At the DFT-LDA level, BaAg2S2 (space group P-3m1) shows a calculated band gap of 0.78 eV.
According to GW (G₀W₀@r²SCAN), Mg2Ge4Te2SSe3 (space group Cm, monoclinic) has a calculated band gap of 0.58 eV.
According to HSE, K2CdSnS4 (space group I-42m, tetragonal) has a calculated band gap of 3.22 eV. As measured, K2CdSnS4 (monoclinic) has a band gap of 2.2 eV.
According to r²SCAN+D4+SOC, In4BSb5 (space group Imm2) (-0.5% biaxial strain in the (001) plane) has an electronic density of states near the Fermi level (within about 0.2 eV) of 0.039 states/eV per atom, a strain-induced change in total energy of 0.372 meV atom⁻¹ and an average in-plane stress (σxx + σyy)/2 (tensile > 0) of -0.382 GPa.
At the PBEsol+SOC level, Ni3Ag3O4 (space group R-3m, rhombohedral) shows an electronic density of states near the Fermi level (within about 0.2 eV) of 0.709 states/eV per atom, a highest spin magnetic moment among all atomic sites of 0.307 μ_B and a largest absolute orbital contribution to an atom's magnetic moment of 0.011 μ_B.
At the HSE06+D3(BJ) level, Ta2CSeTe (space group Cm, monoclinic) shows a calculated band gap of 0.00 eV.
According to r²SCAN, MgZnSSe (space group P63mc, hexagonal) (under 4 GPa pressure) has a calculated minimum direct band gap of 2.826 eV.
At the MS1 level, Zr2TaB6 (space group P6/mmm) shows an average volume per atom of 9.8 Å³/atom.
According to r²SCAN, InAlPAs (space group R3m, rhombohedral) (biaxially strained by +2% in the (0001) plane) has a strain-induced change in total energy of 9.171 meV atom⁻¹ and an average in-plane stress (σxx + σyy)/2 (tensile > 0) of 2.964 GPa.
At the GGA-PBEsol level, SnCu (space group R-3m, rhombohedral) (remark: doubtful) shows a Fermi velocity averaged over the Fermi surface of 12.57 10⁵ m/s.
According to r²SCAN, Mg4Cd2TeSe5 (space group P1, triclinic) has an average high-frequency dielectric constant of 4.997 and an orientationally averaged refractive index in the long-wavelength limit of 2.235.
At the HSE level, Pd3Cu2AuIn6 (space group R-3, rhombohedral) shows an enthalpy of formation of -0.33 eV/atom.
According to GGA-PBEsol, In6BAs7 (space group R3m, rhombohedral) has a minimum optical phonon frequency ω_min at the Γ point (imaginary modes negative) of 24.89 1/cm.
According to r²SCAN, K2ThPbSeS3 (space group Pm, monoclinic) has a minimum optical phonon frequency ω_min at the Γ point (imaginary modes negative) of 41.97 1/cm, an average high-frequency dielectric constant of 5.173 and an orientationally averaged refractive index in the long-wavelength limit of 2.274.
According to HSE, tetragonal lead titanium oxide (biaxially strained by +4.5% in the (110) plane) has a calculated minimum direct band gap of 4.008 eV, a strain-induced change in total energy of 25.58 meV atom⁻¹ and an average in-plane stress (σxx + σyy)/2 (tensile > 0) of 6.752 GPa.
At the r²SCAN level, caesium hexafluoroosmate(V) (space group R-3m, rhombohedral) shows a minimum optical phonon frequency ω_min at the Γ point (imaginary modes negative) of -37.71 1/cm.
According to GGA-PBEsol, CaAgCdSi2 (space group I-4m2) has a minimum optical phonon frequency ω_min at the Γ point (imaginary modes negative) of 88.19 1/cm.
According to Stillinger-Weber (force field), CdHgZn2Se4 (space group Cm, monoclinic) (ε_[100] = -2%, uniaxial) has a minimum optical phonon frequency ω_min at the Γ point (imaginary modes negative) of 60.13 1/cm.
At the GGA-PBEsol level, digallium pentatelluride (space group I4/m, tetragonal) (ε_[001] = -2.4%, uniaxial) shows an εs of 25.4.
According to HSE12s, InAlSb2 (space group P3m1, trigonal) (biaxially strained by +4.5% in the (11-20) plane) has a calculated band gap of 0.19 eV.
At the HSE level, SnCdSe2 (space group P-4m2, tetragonal) shows a minimum optical phonon frequency ω_min at the Γ point (imaginary modes negative) of -50.57 1/cm.
At the PET-MAD-S 1.6+D3(BJ) (machine-learned potential) level, WAlO4 (space group C2/m, monoclinic) shows a minimum optical phonon frequency ω_min at the Γ point (imaginary modes negative) of 160.3 1/cm.
At the PET-OMat-S (machine-learned potential) level, MgHgZn2Se4 (space group P3m1, trigonal) shows an elastic tensor component C44 of 16.43 GPa, a Poisson's ratio (Hill) of 0.325, a polycrystalline longitudinal elastic wave velocity vl of 3.711 km/s, a speed of sound (shear waves, polycrystal) of 1.891 km/s and a Debye temperature derived from elastic moduli of 212.4 K.
At the r²SCAN level, Au7Pt (space group Fm-3m) shows an average volume per atom of 17.2 Å³/atom.
According to rMS-RPBEl, Ti2NbSn (space group Fm-3m) has an electronic density of states near the Fermi level (within about 0.2 eV) of 0.750 states/eV per atom and a Fermi velocity averaged over the Fermi surface of 3.325 10⁵ m/s.
At the r²SCAN+D3(BJ)-ATM level, calcium molybdenum oxide (space group P2/c, monoclinic) shows an enthalpy of formation of -2.73 eV/atom. When CaMoO4 (I41/a) is measured, the formation enthalpy is -1544.6 kJ/mol (298 K).
According to HSE06+D3(BJ), Zr3S5Te (space group P3m1, trigonal) (ε_[11-20] = +1.5%, uniaxial) has an average volume per atom of 22.6 Å³/atom.
At the SCAN level, La3RuSb (space group Pm-3m) shows an electronic density of states near the Fermi level (within about 0.2 eV) of 0.823 states/eV per atom.
At the PBEsol+DMFT level, SrPdPt2O6 (space group Cmmm, orthorhombic) (biaxially strained by +1.5% in the (100) plane) shows a calculated band gap of 0.44 eV.
At the PET-OMat-S (machine-learned potential) level, BaCdSn2Se4 (space group C2/m, monoclinic) shows an average volume per atom of 30.2 Å³/atom.
At the r²SCAN0 level, CaC2N2Se2 (space group C2/c, monoclinic) shows a calculated minimum direct band gap of 5.155 eV.
At the GGA-PBEsol level, Na2TiCrTe4 (space group P2/m, monoclinic) shows a minimum optical phonon frequency ω_min at the Γ point (imaginary modes negative) of 41.11 1/cm.